First-principles data

one Mo adatom on 0.25 ML S/Co(0001) by RPBE (remark: the added element's arrangement is assumed) -> height above the topmost atom of the clean surface at the saddle point of the lowest-barrier hop 0.12 Å, Hirshfeld spin moment (absolute value) of the diffusing adatom at the top of the lowest hopping barrier 0.62 Bohr magnetons